| compound | system | method | remark | lowest of the three Cl vibrational frequencies with host atoms fixed [cm⁻¹] | Cl vibrational frequency (host atoms fixed, middle of three modes) [cm⁻¹] | vibrational frequency ν_max of Cl (highest of 3 modes, fixed host) [cm⁻¹] |
|---|---|---|---|---|---|---|
| added chlorine atom in amorphous W₂C | in one cell, at the highest saddle of the easiest endless path, with nearby atoms W 2.38, W 2.39, W 2.41, W 2.43, C 2.55, C 2.55, C 2.60, W 2.82 Å away | DFT-r2SCAN | a learned potential made the glass; no mode is imaginary here, as the unstable one also moves the host | 283 | 318 | 390 |